GGA-PBEsol gives MnPt2 (Immm) (remark: not the ground state) a lowest optical phonon at the zone centre (negative if imaginary) of 96.77 cm⁻¹.

HSE gives Pb4CdS5 (I4/m) a density of 7.187 g/cm³, a mean distance to the nearest neighbour of 2.791 Å, a lattice constant a of 9.269 Å, a lattice constant c of 5.925 Å and a mean distance from the S site to its 6 nearest neighbours of 2.945 Å.